DFT results

amorphous indium gallium oxide with an atomic In:Ga ratio of 3:1, O atom (bonded to 4 In; 2.72 Å from the defect) at interstitial H (charge -1; as a hydroxyl; nearest metals In at 2.5 Å, In at 2.5 Å, In at 2.8 Å, In at 3.0 Å and In at 3.3 Å) | r2SCAN (remark: not checked against measurements; a learned potential made the glass; it may ionize in a larger cell; metals trap two of the electrons, and in HSE06 such forms are almost never as stable as charge +1; includes a lasting rearrangement of the glass; without the cell's charged background, about 0.2 eV higher per unit of positive charge; with the core hole its sign may differ) | initial-state O 1s binding-energy shift (relative to its element's mean in the defect-free film): 0.42 eV | initial-state O 1s binding-energy shift (relative to the same atom without the defect): -0.04 eV
amorphous In-Ga-Zn oxide (In:Ga:Zn = 1:4:1), O atom (bonded to 3 Ga; 2.89 Å from the defect) at an O vacancy (charge +2; the missing O was bonded to 2 Ga and 1 Zn; nearest metals Ga at 2.2 Å, Zn at 2.5 Å, Ga at 2.9 Å, Ga at 3.0 Å and Ga at 3.2 Å) | r2SCAN (remark: not checked against measurements; a learned potential made the glass; includes a lasting rearrangement of the glass; without the cell's charged background, about 0.2 eV higher per unit of positive charge; with the core hole its sign may differ) | initial-state O 1s binding-energy shift (relative to its element's mean in the defect-free film): 0.63 eV | initial-state O 1s binding-energy shift (relative to the same atom without the defect): -0.04 eV
amorphous InGaZnO_x (In/Ga/Zn molar ratio 2/1/3), O atom (bonded to 1 In, 1 Ga and 2 Zn; 2.64 Å from the defect) at an O vacancy holding one H (charge -1; as H on metal; the missing O was bonded to 3 In and 1 Zn; nearest metals In at 2.0 Å, Zn at 2.4 Å, In at 2.4 Å, In at 2.5 Å and Zn at 2.9 Å) | r2SCAN (remark: not checked against measurements; a learned potential made the glass; metals trap two of the electrons, and in HSE06 such forms are almost never as stable as charge +1; includes a lasting rearrangement of the glass; without the cell's charged background, about 0.2 eV higher per unit of positive charge; with the core hole its sign may differ) | initial-state O 1s binding-energy shift (relative to its element's mean in the defect-free film): 0.61 eV | initial-state O 1s binding-energy shift (relative to the same atom without the defect): 0.17 eV
amorphous indium zinc oxide with an atomic In:Zn ratio of 1:2, O atom (neighbours Zn at 1.99 Å (which has 4 O), Zn at 2.01 Å (4 O), Zn at 2.01 Å (4 O), In at 2.08 Å (4 O); 2.63 Å from the defect) at an O vacancy (charge 0; the missing O was bonded to 2 In and 1 Zn; nearest metals In at 1.6 Å, Zn at 1.6 Å, In at 2.1 Å, Zn at 2.9 Å and Zn at 3.2 Å) | r2SCAN (remark: not checked against measurements; a learned potential made the glass; with the core hole its sign may differ) | initial-state O 1s binding-energy shift (relative to its element's mean in the defect-free film): -0.08 eV | initial-state O 1s binding-energy shift (relative to the same atom without the defect): 0.36 eV
amorphous InGaZnO_x (In/Ga/Zn molar ratio 1/1/2), O atom (bonded to 1 In, 1 Ga and 2 Zn; 3.68 Å from the defect) at an O vacancy holding two H (charge +2; as one H on metal and a hydroxyl; the missing O was bonded to 1 Ga and 2 Zn; nearest metals Ga at 1.9 Å, Zn at 2.0 Å, Zn at 2.5 Å, Ga at 3.3 Å and Zn at 3.4 Å) | r2SCAN (remark: not checked against measurements; a learned potential made the glass; without the cell's charged background, about 0.2 eV higher per unit of positive charge; with the core hole its sign may differ) | initial-state O 1s binding-energy shift (relative to its element's mean in the defect-free film): -0.28 eV | initial-state O 1s binding-energy shift (relative to the same atom without the defect): 0.04 eV
amorphous InGaZnO_x (In/Ga/Zn molar ratio 4/2/3), O atom (neighbours Ga at 1.93 Å (which has 5 O), In at 2.12 Å (6 O), In at 2.27 Å (5 O), Zn at 2.31 Å (4 O); 2.5 Å from the defect) at an O vacancy with one H 2.8 Å away (charge -1; as H on metal; the missing O was bonded to 3 In; the metals nearest to the vacant site are In at 1.9 Å, In at 2.0 Å, In at 2.5 Å, In at 3.1 Å and In at 3.2 Å) | r2SCAN (remark: not checked against measurements; a learned potential made the glass; metals trap two of the electrons, and in HSE06 such forms are almost never as stable as charge +1; without the cell's charged background, about 0.2 eV higher per unit of positive charge; with the core hole its sign may differ) | initial-state O 1s binding-energy shift (relative to its element's mean in the defect-free film): -0.17 eV | initial-state O 1s binding-energy shift (relative to the same atom without the defect): -0.74 eV
amorphous indium zinc oxide with an atomic In:Zn ratio of 2:1, O atom (bonded to 4 In; 3.68 Å from the defect) at an O vacancy (charge 0; the missing O was bonded to 3 In; nearest metals In at 1.6 Å, In at 2.0 Å, In at 2.4 Å, Zn at 3.1 Å and In at 3.5 Å) | r2SCAN (remark: not checked against measurements; a learned potential made the glass; with the core hole its sign may differ) | initial-state O 1s binding-energy shift (relative to its element's mean in the defect-free film): 0.46 eV | initial-state O 1s binding-energy shift (relative to the same atom without the defect): 0.16 eV
amorphous indium zinc oxide with an atomic In:Zn ratio of 1:5, O atom (bonded to 4 Zn; 3.09 Å from the defect) at an O vacancy holding one H (charge -1; as H on metal; the missing O was bonded to 2 In and 2 Zn; nearest metals Zn at 1.8 Å, Zn at 2.0 Å, In at 2.3 Å, In at 2.7 Å and Zn at 3.4 Å) | r2SCAN (remark: not checked against measurements; a learned potential made the glass; it may ionize in a larger cell; metals trap two of the electrons, and in HSE06 such forms are almost never as stable as charge +1; without the cell's charged background, about 0.2 eV higher per unit of positive charge; with the core hole its sign may differ) | initial-state O 1s binding-energy shift (relative to its element's mean in the defect-free film): 0.07 eV | initial-state O 1s binding-energy shift (relative to the same atom without the defect): 0.08 eV
amorphous In-Ga-Zn oxide (In:Ga:Zn = 3:2:1), O atom (bonded to 4 In; 3.00 Å from the defect) at an O vacancy holding one H (charge +1; as H on metal; the missing O was bonded to 3 In and 1 Ga; nearest metals In at 2.1 Å, In at 2.3 Å, In at 2.3 Å, Ga at 2.4 Å and Ga at 3.7 Å) | r2SCAN (remark: not checked against measurements; a learned potential made the glass; without the cell's charged background, about 0.2 eV higher per unit of positive charge; with the core hole its sign may differ) | initial-state O 1s binding-energy shift (relative to its element's mean in the defect-free film): 0.00 eV | initial-state O 1s binding-energy shift (relative to the same atom without the defect): 0.07 eV
amorphous gallium zinc oxide with an atomic Ga:Zn ratio of 1:5, O atom (bonded to 4 Zn; to 3 Zn without the defect; 3.62 Å from the defect) at interstitial H (charge -1; as a hydroxyl; nearest metals Zn at 2.4 Å, Zn at 2.6 Å, Zn at 2.7 Å, Zn at 2.7 Å and Zn at 2.7 Å) | r2SCAN (remark: not checked against measurements; a learned potential made the glass; metals trap two of the electrons, and in HSE06 such forms are almost never as stable as charge +1; includes a lasting rearrangement of the glass; without the cell's charged background, about 0.2 eV higher per unit of positive charge; with the core hole its sign may differ) | initial-state O 1s binding-energy shift (relative to its element's mean in the defect-free film): 0.14 eV | initial-state O 1s binding-energy shift (relative to the same atom without the defect): 0.62 eV
amorphous indium gallium oxide with an atomic In:Ga ratio of 1:1, O atom (bonded to 3 In; 3.76 Å from the defect) at interstitial H (charge -1; as a hydroxyl; nearest metals Ga at 2.3 Å, Ga at 2.6 Å, In at 2.6 Å, Ga at 2.6 Å and In at 2.7 Å) | r2SCAN (remark: not checked against measurements; a learned potential made the glass; metals trap two of the electrons, and in HSE06 such forms are almost never as stable as charge +1; includes a lasting rearrangement of the glass; without the cell's charged background, about 0.2 eV higher per unit of positive charge; with the core hole its sign may differ) | initial-state O 1s binding-energy shift (relative to its element's mean in the defect-free film): -0.69 eV | initial-state O 1s binding-energy shift (relative to the same atom without the defect): -0.40 eV
amorphous indium gallium oxide with an atomic In:Ga ratio of 1:2, O atom (bonded to 1 In and 2 Ga; 3.44 Å from the defect) at an O vacancy holding one H (charge -1; as H on metal; the missing O was bonded to 2 In and 1 Ga; nearest metals In at 1.6 Å, Ga at 1.8 Å, In at 2.5 Å, Ga at 3.1 Å and Ga at 3.3 Å) | r2SCAN (remark: not checked against measurements; a learned potential made the glass; metals trap two of the electrons, and in HSE06 such forms are almost never as stable as charge +1; without the cell's charged background, about 0.2 eV higher per unit of positive charge; with the core hole its sign may differ) | initial-state O 1s binding-energy shift (relative to its element's mean in the defect-free film): -0.12 eV | initial-state O 1s binding-energy shift (relative to the same atom without the defect): -0.01 eV
amorphous InGaZnO_x (In/Ga/Zn molar ratio 3/1/1), O atom (bonded to 2 In and 2 Ga; to 2 In and 1 Ga without the defect; 3.44 Å from the defect) at an O vacancy with one H 3.9 Å away (charge -1; as H on metal; the missing O was bonded to 2 In and 1 Zn; the metals nearest to the vacant site are Ga at 1.1 Å, Zn at 1.8 Å, Zn at 2.0 Å, In at 3.3 Å and Zn at 3.4 Å) | r2SCAN (remark: not checked against measurements; a learned potential made the glass; it may ionize in a larger cell; metals trap two of the electrons, and in HSE06 such forms are almost never as stable as charge +1; without the cell's charged background, about 0.2 eV higher per unit of positive charge; with the core hole its sign may differ) | initial-state O 1s binding-energy shift (relative to its element's mean in the defect-free film): 0.63 eV | initial-state O 1s binding-energy shift (relative to the same atom without the defect): 0.00 eV
amorphous indium gallium oxide with an atomic In:Ga ratio of 2:1, O atom (bonded to 3 In and 1 Ga; 2.55 Å from the defect) at an O vacancy (charge 0; the missing O was bonded to 3 In and 1 Ga; nearest metals In at 2.0 Å, In at 2.1 Å, In at 2.1 Å, Ga at 2.3 Å and Ga at 4.0 Å) | r2SCAN (remark: not checked against measurements; a learned potential made the glass; it may ionize in a larger cell; with the core hole its sign may differ) | initial-state O 1s binding-energy shift (relative to its element's mean in the defect-free film): 0.58 eV | initial-state O 1s binding-energy shift (relative to the same atom without the defect): 0.27 eV
amorphous In-Ga-Zn oxide (In:Ga:Zn = 1:3:2), O atom (bonded to 1 In and 3 Zn; 2.86 Å from the defect) at an O vacancy holding one H (charge +1; as H on metal; the missing O was bonded to 1 Ga and 3 Zn; nearest metals Zn at 1.9 Å, Zn at 1.9 Å, Ga at 2.4 Å, Zn at 3.0 Å and Ga at 3.4 Å) | r2SCAN (remark: not checked against measurements; a learned potential made the glass; without the cell's charged background, about 0.2 eV higher per unit of positive charge; with the core hole its sign may differ) | initial-state O 1s binding-energy shift (relative to its element's mean in the defect-free film): -0.16 eV | initial-state O 1s binding-energy shift (relative to the same atom without the defect): -0.04 eV
amorphous InGaZnO_x (In/Ga/Zn molar ratio 4/1/1), O atom (bonded to 1 In, 1 Ga and 1 Zn; to 2 In, 1 Ga and 1 Zn without the defect; 2.66 Å from the defect) at an O vacancy holding one H (charge -1; as H on metal; the missing O was bonded to 3 In; nearest metals In at 1.4 Å, In at 2.2 Å, In at 2.6 Å, In at 3.6 Å and Ga at 3.8 Å) | r2SCAN (remark: not checked against measurements; a learned potential made the glass; metals trap two of the electrons, and in HSE06 such forms are almost never as stable as charge +1; includes a lasting rearrangement of the glass; without the cell's charged background, about 0.2 eV higher per unit of positive charge; with the core hole its sign may differ) | initial-state O 1s binding-energy shift (relative to its element's mean in the defect-free film): -0.62 eV | initial-state O 1s binding-energy shift (relative to the same atom without the defect): -0.54 eV
amorphous InGaZnO_x (In/Ga/Zn molar ratio 10/1/1), O atom (bonded to 4 In; 3.92 Å from the defect) at interstitial H (charge -1; as H on metal; nearest metals In at 1.9 Å, In at 2.0 Å, Zn at 2.5 Å, In at 3.0 Å and In at 3.6 Å) | r2SCAN (remark: not checked against measurements; a learned potential made the glass; usually not the lowest form at this charge; without the cell's charged background, about 0.2 eV higher per unit of positive charge; with the core hole its sign may differ) | initial-state O 1s binding-energy shift (relative to its element's mean in the defect-free film): 0.38 eV | initial-state O 1s binding-energy shift (relative to the same atom without the defect): -0.26 eV
amorphous indium zinc oxide with an atomic In:Zn ratio of 1:3, O atom (bonded to 3 In; 3.86 Å from the defect) at interstitial H (charge +1; as a hydroxyl; nearest metals Zn at 2.4 Å, Zn at 2.5 Å, Zn at 2.7 Å, In at 2.8 Å and Zn at 3.0 Å) | r2SCAN (remark: not checked against measurements; a learned potential made the glass; without the cell's charged background, about 0.2 eV higher per unit of positive charge; with the core hole its sign may differ) | initial-state O 1s binding-energy shift (relative to its element's mean in the defect-free film): -0.02 eV | initial-state O 1s binding-energy shift (relative to the same atom without the defect): 0.29 eV
amorphous indium zinc oxide with an atomic In:Zn ratio of 5:1, O atom (bonded to 2 In and 2 Zn; 2.94 Å from the defect) at an O vacancy (charge 0; the missing O was bonded to 3 In; nearest metals In at 1.5 Å, In at 1.9 Å, In at 2.7 Å, In at 2.8 Å and Zn at 2.9 Å) | r2SCAN (remark: not checked against measurements; a learned potential made the glass; with the core hole its sign may differ) | initial-state O 1s binding-energy shift (relative to its element's mean in the defect-free film): 0.07 eV | initial-state O 1s binding-energy shift (relative to the same atom without the defect): 0.25 eV
amorphous-phase Ga2O3, O atom (bonded to 3 Ga; 2.70 Å from the defect) at interstitial H (charge +1; as a hydroxyl; nearest metals Ga at 2.4 Å, Ga at 2.5 Å, Ga at 2.5 Å, Ga at 2.6 Å and Ga at 3.0 Å) | r2SCAN (remark: not checked against measurements; a learned potential made the glass; without the cell's charged background, about 0.2 eV higher per unit of positive charge; with the core hole its sign may differ) | initial-state O 1s binding-energy shift (relative to its element's mean in the defect-free film): 0.34 eV | initial-state O 1s binding-energy shift (relative to the same atom without the defect): 0.15 eV
amorphous InGaZnO4 of low density (5.53 g/cm³), O atom (neighbours Zn at 1.92 Å (which has 3 O), In at 2.07 Å (6 O), In at 2.14 Å (4 O); 2.65 Å from the defect) at an O vacancy with one H 2.2 Å away (charge -1; as H on metal; the missing O was bonded to 2 In and 1 Ga; the metals nearest to the vacant site are In at 1.4 Å, In at 1.9 Å, Ga at 2.9 Å, Zn at 3.0 Å and Ga at 3.1 Å) | r2SCAN (remark: not checked against measurements; a learned potential made the glass; it may ionize in a larger cell; metals trap two of the electrons, and in HSE06 such forms are almost never as stable as charge +1; without the cell's charged background, about 0.2 eV higher per unit of positive charge; with the core hole its sign may differ) | initial-state O 1s binding-energy shift (relative to its element's mean in the defect-free film): -0.66 eV | initial-state O 1s binding-energy shift (relative to the same atom without the defect): -0.67 eV
amorphous gallium zinc oxide with an atomic Ga:Zn ratio of 5:1, O atom (bonded to 3 Ga; 2.63 Å from the defect) at an O vacancy holding two H (charge +2; as one H on metal and a hydroxyl; the missing O was bonded to 3 Ga; nearest metals Ga at 1.6 Å, Ga at 2.6 Å, Ga at 3.0 Å, Ga at 3.3 Å and Ga at 3.3 Å) | r2SCAN (remark: not checked against measurements; a learned potential made the glass; without the cell's charged background, about 0.2 eV higher per unit of positive charge; with the core hole its sign may differ) | initial-state O 1s binding-energy shift (relative to its element's mean in the defect-free film): 0.01 eV | initial-state O 1s binding-energy shift (relative to the same atom without the defect): 0.47 eV
amorphous gallium zinc oxide with an atomic Ga:Zn ratio of 1:1, O atom (of a hydroxyl; neighbours Zn at 1.92 Å (which has 3 O), Zn at 1.96 Å (4 O), Zn at 2.38 Å (6 O); H at 0.977 Å; 0.98 Å from the defect) at interstitial H (charge -1; as a hydroxyl; nearest metals Zn at 2.4 Å, Zn at 2.5 Å, Ga at 2.6 Å, Ga at 2.7 Å and Zn at 2.7 Å) | r2SCAN (remark: not checked against measurements; a learned potential made the glass; metals trap two of the electrons; includes a lasting rearrangement of the glass; without the cell's charged background, about 0.2 eV higher per unit of positive charge; with the core hole its sign may differ) | initial-state O 1s binding-energy shift (relative to its element's mean in the defect-free film): -0.45 eV | initial-state O 1s binding-energy shift (relative to the same atom without the defect): -0.36 eV
amorphous gallium zinc oxide with an atomic Ga:Zn ratio of 2:1, O atom (neighbours Zn at 1.83 Å (which has 3 O), Zn at 1.87 Å (4 O), Zn at 1.89 Å (4 O)), no defects, quench #6 | r2SCAN (remark: not checked against measurements; a learned potential made the glass) | initial-state O 1s binding-energy shift (relative to its element's mean in the defect-free film): -0.95 eV